First-principles data

With r2SCAN+rVV10, we obtain for hexagonal Mn₃SbTe₃ (P6₃/m, hexagonal) (at 300 K) an upper cut-off frequency enclosing 50% of the integrated spectral thermal conductivity κ(ω) of 32 cm-1 and an upper cut-off frequency enclosing 90% of the integrated spectral thermal conductivity κ(ω) of 67 cm-1.